Within r2SCAN+rVV10, LiKSb₂Se₄ [Cmcm] is found to have a formation energy of -0.73 eV atom⁻¹.

PdSr₂H₄ [Pnma] was studied in r²SCAN, where its formation energy equals -0.64 eV atom⁻¹.